tetragonal La$_{4}$Cu$_{2}$N (No. 139) | r²SCAN | unscreened intraband plasma energy 3.13 eV | lowest principal unscreened plasma frequency 1.79 eV | lowest plasmon frequency 11.15 eV | solar absorptance α$_{s}$ (opaque) 47 % | daylight transmittance of a 10 nm film 30 % | width of the energy range where the principal components of Re ε differ in sign 0.00 eV
hexagonal Hf$_{3}$NiAl$_{3}$Si$_{2}$ (No. 189) | r²SCAN | unscreened intraband plasma energy 2.95 eV | lowest principal unscreened plasma frequency 2.23 eV | lowest plasmon frequency 18.26 eV | solar absorptance α$_{s}$ (opaque) 45 % | daylight transmittance of a 10 nm film 20 % | width of the energy range where the principal components of Re ε differ in sign 0.00 eV
tetragonal HfIrAl$_{5}$ (No. 123) | r²SCAN | unscreened intraband plasma energy 5.41 eV | lowest principal unscreened plasma frequency 4.16 eV | lowest plasmon frequency 17.34 eV | solar absorptance α$_{s}$ (opaque) 43 % | daylight transmittance of a 10 nm film 26 % | width of the energy range where the principal components of Re ε differ in sign 0.00 eV
monoclinic Ag$_{3}$Au$_{7}$Zn$_{2}$ (No. 10) | r²SCAN | unscreened intraband plasma energy 6.49 eV | lowest principal unscreened plasma frequency 4.81 eV | LSPR quality factor −ε′/ε″ (λ = 633 nm) 2.1 | solar absorptance α$_{s}$ (opaque) 22 % | daylight transmittance of a 10 nm film 41 % | width of the energy range where the principal components of Re ε differ in sign 0.00 eV
tetragonal RuRh$_{3}$Zn$_{2}$ (No. 123) | r²SCAN | unscreened intraband plasma energy 5.52 eV | lowest principal unscreened plasma frequency 3.94 eV | lowest plasmon frequency 22.72 eV | LSPR quality factor −ε′/ε″ (λ = 633 nm) 0.45 | solar absorptance α$_{s}$ (opaque) 27 % | daylight transmittance of a 10 nm film 13 %
LaAl3Ge2 (P63/mmc) | r²SCAN | unscreened intraband plasma energy 5.53 eV | lowest principal unscreened plasma frequency 4.08 eV | lowest plasmon frequency 14.40 eV | LSPR quality factor −ε′/ε″ (λ = 633 nm) 0.52 | solar absorptance α$_{s}$ (opaque) 29 % | daylight transmittance of a 10 nm film 20 %
Y3Au4In2 (Amm2) | r²SCAN | unscreened intraband plasma energy 3.63 eV | lowest principal unscreened plasma frequency 2.51 eV | lowest plasmon frequency 11.72 eV | LSPR quality factor −ε′/ε″ (λ = 633 nm) 0.11 | solar absorptance α$_{s}$ (opaque) 42 % | daylight transmittance of a 10 nm film 25 %
tetragonal LaNiCuGaSn (No. 129) | r²SCAN | unscreened intraband plasma energy 4.48 eV | lowest principal unscreened plasma frequency 3.67 eV | lowest plasmon frequency 13.27 eV | LSPR quality factor −ε′/ε″ (λ = 633 nm) 0.24 | solar absorptance α$_{s}$ (opaque) 42 % | daylight transmittance of a 10 nm film 35 %
ZrPd6Au (P4/mmm) | r²SCAN | unscreened intraband plasma energy 4.50 eV | lowest principal unscreened plasma frequency 3.94 eV | lowest plasmon frequency 8.81 eV | solar absorptance α$_{s}$ (opaque) 40 % | daylight transmittance of a 10 nm film 15 % | width of the energy range where the principal components of Re ε differ in sign 0.00 eV
tetragonal Zr$_{2}$Ni$_{4}$AlSi$_{3}$ (No. 115) | r²SCAN | unscreened intraband plasma energy 4.39 eV | lowest principal unscreened plasma frequency 3.95 eV | lowest plasmon frequency 18.54 eV | solar absorptance α$_{s}$ (opaque) 46 % | daylight transmittance of a 10 nm film 31 % | width of the energy range where the principal components of Re ε differ in sign 0.00 eV
cubic MgZrNiZn (No. 216) | r²SCAN | unscreened intraband plasma energy 3.31 eV | lowest plasmon frequency 13.61 eV | solar absorptance α$_{s}$ (opaque) 44 % | daylight transmittance of a 10 nm film 28 % | average interband contribution to Im(ε) in the 800–2500 nm range 41
Sr2Au4Zn5 (Fmmm) | r²SCAN | unscreened intraband plasma energy 4.93 eV | lowest principal unscreened plasma frequency 4.10 eV | lowest plasmon frequency 8.32 eV | LSPR quality factor −ε′/ε″ (λ = 633 nm) 0.73 | solar absorptance α$_{s}$ (opaque) 32 % | daylight transmittance of a 10 nm film 32 %
Pt2TaAl (P4/mmm) | r²SCAN | unscreened intraband plasma energy 5.92 eV | lowest principal unscreened plasma frequency 5.56 eV | lowest plasmon frequency 21.60 eV | LSPR quality factor −ε′/ε″ (λ = 633 nm) 0.35 | solar absorptance α$_{s}$ (opaque) 39 % | daylight transmittance of a 10 nm film 35 %
orthorhombic La$_{3}$Au$_{2}$In$_{9}$ (No. 71) | r²SCAN | unscreened intraband plasma energy 3.51 eV | lowest principal unscreened plasma frequency 2.90 eV | lowest plasmon frequency 11.57 eV | LSPR quality factor −ε′/ε″ (λ = 633 nm) 0.17 | solar absorptance α$_{s}$ (opaque) 38 % | daylight transmittance of a 10 nm film 19 %
LaFeSi2 (R-3m) | r²SCAN | unscreened intraband plasma energy 3.03 eV | lowest plasmon frequency 15.08 eV | solar absorptance α$_{s}$ (opaque) 49 % | daylight transmittance of a 10 nm film 32 % | average interband contribution to Im(ε) in the 800–2500 nm range 31
tetragonal YRhBi$_{2}$ (No. 129) | r2SCAN+rVV10 | unscreened intraband plasma energy 5.24 eV | lowest principal unscreened plasma frequency 3.52 eV | lowest plasmon frequency 14.45 eV | LSPR quality factor −ε′/ε″ (λ = 633 nm) 0.47 | solar absorptance α$_{s}$ (opaque) 35 % | daylight transmittance of a 10 nm film 34 %